BaAgBiSe3 (P21/m) was studied in LDA, where its computed lowest direct band-gap energy E_dir equals 0.712 eV.